First-principles data

Task: estimate the HSE06 with spin–orbit coupling result for n-type carriers in LiGaN₄H₈ in P2₁.
Answer: S (900 K, doping 1e+18 cm⁻³) -541 μV K⁻¹, S (900 K, doping 1e+19 cm⁻³) -344 μV K⁻¹ and S (900 K, doping 1e+20 cm⁻³) -161 μV K⁻¹